- InPt2Cs2 (R-3m): r2SCAN+rVV10 volumetric mass density 6.03 g/cm³, signed distance to the hull of all other phases (positive above) 9 meV/atom, cohesive energy 3.60 eV/atom, DOS at E_F 0.47 per eV per atom
- Pd7ZnBrF15 (P1): r2SCAN0 volumetric mass density 6.33 g/cm³
- LiRbO (Pnma): DFT (r2SCAN) volumetric mass density 3.56 g/cm³, signed distance to the hull of all other phases (positive above) 0 meV/atom, cohesive energy 3.24 eV/atom
- Ta3C2As2 (P-3m1): DFT (r2SCAN) volumetric mass density 11.72 g/cm³, cohesive energy 6.80 eV/atom, DOS at E_F 0.403 per eV per atom